DFT results

| compound | space group | system | functional | remark | surface energy [J/m2] |
|---|---|---|---|---|---|
| ordered RuGe0.5Sn0.5(110) surface | P4/mmm, #123 | 8.7 Å film | hybrid DFT (HSE06) | doubtful: it includes the strain energy of another functional's geometry | 1.31 |
| Cr-Pt-Ni compound CrPtNi3 | C2/m, #12 | (100) face, 19.0 Å film | HISS | doubtful: it includes the strain energy of another functional's geometry | 1.99 |